amorphous InGaZnO_x (In/Ga/Zn molar ratio 4/2/3), O atom (neighbours Zn at 2.00 Å (which has 4 O), In at 2.19 Å (5 O), In at 2.21 Å (4 O), In at 2.23 Å (6 O); 3.14 Å from the defect) at an O vacancy (charge +1; the missing O was bonded to 1 In and 2 Ga; nearest metals Ga at 1.8 Å, In at 1.9 Å, Ga at 2.9 Å, In at 3.0 Å and Zn at 3.3 Å) by LAK on r2SCAN geometries (remark: not checked against measurements; a learned potential made the glass; this form is never the stable one in HSE06) => oxygen-17 isotropic hyperfine coupling (HFC) -37.8 MHz, smallest-magnitude ¹⁷O A-tensor principal component -28.2 MHz, principal ¹⁷O hyperfine coupling constant of intermediate magnitude -28.3 MHz, principal value of A(¹⁷O) with the largest magnitude -56.8 MHz
amorphous In-Ga-Zn oxide (In:Ga:Zn = 1:1:2), O atom (neighbours Ga at 1.82 Å (which has 4 O), Ga at 1.86 Å (3 O), Zn at 1.97 Å (4 O); 3.42 Å from the defect) at an O vacancy holding one H (charge 0; as H on metal; the missing O was bonded to 2 Ga and 1 Zn; nearest metals Ga at 1.9 Å, Zn at 2.5 Å, Ga at 2.7 Å, Zn at 3.1 Å and Zn at 3.2 Å) by HSE06 on r2SCAN geometries (remark: not checked against measurements; a learned potential made the glass; this form is never the stable one in HSE06) => oxygen-17 isotropic hyperfine coupling (HFC) -71.0 MHz, smallest-magnitude ¹⁷O A-tensor principal component -58.1 MHz, principal ¹⁷O hyperfine coupling constant of intermediate magnitude -58.8 MHz, principal value of A(¹⁷O) with the largest magnitude -96.0 MHz
amorphous In-Ga-Zn oxide (In:Ga:Zn = 1:4:1), O atom (neighbours Ga at 1.83 Å (which has 4 O), Ga at 1.86 Å (3 O), Zn at 1.86 Å (4 O); 3.09 Å from the defect) at an O vacancy (charge +1; the missing O was bonded to 2 Ga and 1 Zn; nearest metals Zn at 1.8 Å, Ga at 1.8 Å, Ga at 2.3 Å, Zn at 3.5 Å and In at 3.6 Å) by LAK on r2SCAN geometries (remark: not checked against measurements; a learned potential made the glass; this form is never the stable one in HSE06) => oxygen-17 isotropic hyperfine coupling (HFC) -62.4 MHz, smallest-magnitude ¹⁷O A-tensor principal component -52.4 MHz, principal ¹⁷O hyperfine coupling constant of intermediate magnitude -52.7 MHz, principal value of A(¹⁷O) with the largest magnitude -82.1 MHz
amorphous InGaZnO₄, O atom (neighbours Zn at 2.03 Å (which has 5 O), Zn at 2.09 Å (4 O), In at 2.15 Å (5 O), In at 2.27 Å (5 O); 2.82 Å from the defect) at an O vacancy (charge +1; the missing O was bonded to 3 In and 1 Ga; nearest metals In at 2.1 Å, In at 2.3 Å, Ga at 2.3 Å, In at 2.5 Å and Ga at 3.4 Å) by r2SCAN (remark: not checked against measurements; a learned potential made the glass; it may ionize in a larger cell; this form is never the stable one in HSE06) => oxygen-17 isotropic hyperfine coupling (HFC) -53.6 MHz, smallest-magnitude ¹⁷O A-tensor principal component -46.9 MHz, principal ¹⁷O hyperfine coupling constant of intermediate magnitude -47.2 MHz, principal value of A(¹⁷O) with the largest magnitude -66.7 MHz